Calculated properties

| formula | space group | functional | result |
|---|---|---|---|
| L10 Ni₂FeGa | #139 | r2SCAN | interband ε2 (3 eV) 11; interband ε2 (5 eV) 6.4 |
| Nb2MnFe | Fm-3m | r2SCAN | interband ε2 (0.5 eV) 71; interband ε2 (0.75 eV) 47; interband ε2 (1 eV) 45; interband ε2 (1.25 eV) 36; interband ε2 (1.5 eV) 39; interband ε2 (2 eV) 39 |